DFT results

In substituting for one Si atom at a depth of 3.0 Å in Si-terminated NiSi2(111); rev-vdW-DF2 (remark: this method missed its lab check on pure metals); substitution energy E_sub with InH3 gas minus 3/2 H2 as the In reservoir and solid Si as the Si reservoir -1.29 eV; segregation energy relative to the equivalent site 4.6 Å below the surface (negative if this site is favored) -0.05 eV
pristine NiAl (110) facet, O atom (in C3NiO3; bonded to C; O-C 1.14 Å) of reacted Ni(CO)4 (split into C3NiO3 (on Al and Ni) and CO (on Ni)), coverage 1.08 × 10¹⁴ cm⁻²; r2SCAN ΔSCF on r2SCAN+rVV10 geometries (remark: its lab check passed, but had no case like this; other products may be lower; a charge-transfer final state, so the main line may lie higher); O 1s BE (vs. E_F, one-point calibration to experiment) 532.84 eV
V_Sn in free-standing monolayer SnS (puckered); r2SCAN+rVV10 (remark: one charge is never the lowest in HSE06 (negative U); an unsure charge correction; such values missed their lab check); trap level E_t − E_v (2+/+) -0.19 eV; trap depth E_c − E_t (2+/+) 2.06 eV; (+2/+1) charge transition level relative to the vacuum level -5.14 eV
Si(001)-(2×1):Cl surface, band of the antisymmetric Si-Cl stretch of Cl bonded to Si (2 modes per cell) at the reacting site after the step SiCl2(g) + Cl* → SiCl3* (at a surface Si atom), simulation cell of 2.4 nm²; r2SCAN+rVV10 (remark: the product may have lower forms); ω_harm (lowest mode of the band) 578 cm-1; maximum harmonic wavenumber among the band's modes 593 cm-1; harmonic frequency (E ⊥ surface) 579 cm-1; IR frequency in the harmonic approximation, with the E-field along the surface 590 cm-1
B2 Co1 W2 [Immm, no. 71], (011)-oriented single crystal, current in the (011) plane at 90° to [100], completely diffuse boundary scattering at the surfaces; r2SCAN + a Boltzmann size-effect model (remark: not checked against measurements; its bulk resistivity comes from a calculation that missed its lab check); electrical resistivity as a 5 nm thin film at 295 K 34.3 μΩ cm; electrical resistivity as a 10 nm thin film at 295 K 28.0 μΩ cm; electrical resistivity as a 20 nm thin film at 295 K 24.7 μΩ cm
reaction Al(N(CH3)2)3* → Al(N(CH3)2)2* + N(CH3)2* on Al-terminated Al3Ti(110); rev-vdW-DF2 (remark: this method puts whole depositions too far uphill); ΔE of reaction with adsorbates at infinite separation -0.44 eV
W substituting for Ta in amorphous Ni50Ta50, mean across local environments, one per site; RPBE on r2SCAN geometries (remark: the same calculation in r2SCAN missed its lab check; a learned potential made the glass; only 2 sites gave a value; sites were chosen for an easy hop of the host's atom); excess activation energy of vacancy-mediated hopping over Ta's own (hop barrier difference less vacancy binding) 0.70 eV
gaseous SiMe2(NHMe), name: dimethyl(methylamido)silicon; ωB97X-D3(BJ); zero-point energy E_ZP 3.499 eV
Rh growth on Rh(111) by thermal ALD with the Rh(cod)(acac)–O2–H2 pulsing sequence, doses: 10 Pa for 2 s then 100 Pa for 10 s then 100 Pa for 10 s, with 5 s purges, acac: acetylacetonate, cod: 1,5-cyclooctadiene; a mean-field microkinetic model on optB88-vdW//rev-vdW-DF2 (worse than guessing on published processes) (remark: this model missed its lab check; the model has no sink for the precursor's carbon, so any that stays limits growth; self-limited growth); net Rh gain per ALD cycle at a substrate temperature of 200 °C 2.0 atoms/nm²; net Rh gain per ALD cycle at a substrate temperature of 300 °C 1.8 atoms/nm²; net Rh gain per ALD cycle at a substrate temperature of 400 °C 1.7 atoms/nm²
an adlayer of SiCl on Ni(111), 0.85 nm² cell; r2SCAN+rVV10//rev-vdW-DF2 (remark: not checked against measurements; at best metastable in rev-vdW-DF2; a forced packing, past saturation); mean formation energy per adsorbate at 13.0 per nm², referenced to SiH4(g), HCl(g) and H2(g) -1.00 eV
V_O near the SiO2/4H-SiC interface, polar (0001) and (000-1) faces, d = 0.9 Å into a-SiO2 from interface 1, 4H-SiC(0001) Si face / a-SiO2, 2 Si nearest neighbors; HSE06 hybrid DFT (remark: one site in one model; shallow levels aren't counted); equilibrium defect charge at E_F − E_V = 0, referenced to the 4H-SiC valence band 2 e; lowest-formation-energy charge state at the 4H-SiC conduction band minimum 0.00 e
gas-phase dissociation SiHMeCl2 → SiHCl2 + CH3; ωB97M-V//ωB97X-D3(BJ) (remark: not checked against measurements); bond dissociation energy at 0 K 4.02 eV
TiO2 termination of the clean tetragonal SrTiO3(001) surface, etch step CH3F(g) → CH3 (on 1 O) + F (on 1 Ti) (CH3F breaking its C-F bond), cell area 1.21 nm²; r2SCAN+rVV10; Bader charge of the reacting Ti atom at the transition state 2.36 e; Bader charge of the reacting O atom at the transition state -1.18 e; Bader charge of the reacting C atom at the transition state 0.15 e; Bader charge of the reacting F atom at the transition state -0.65 e
MoO((CH3)3CN) adsorbate on Mo(110); rev-vdW-DF2 (remark: this method missed its lab check; a ligand is bound by another atom than usual); formation energy E_f with respect to solid molybdenum and gaseous CH4, NH3, H2O and H2 0.18 eV
encounter complex in the gas-phase protolytic reaction of RhCl(CO)2 with N2H4 yielding Rh(NH2NH)(CO)2 and HCl, singlet state; ωB97X-D3(BJ); H–Cl distance (bond formed in the reaction) 2.62 angstrom; hydrogen-chlorine bond order from Mayer analysis for the bond that the reaction forms 0.05
gaseous GaMe(NiPr2)⁺, singlet, cation of: (diisopropylamido)(methyl)gallium; ωB97X-D3(BJ); net Hirshfeld charge on the Ga atom 0.69 e; methyl ligand Hirshfeld charge q(Me) 0.05 e; Hirshfeld charge on the diisopropylamido ligand 0.26 e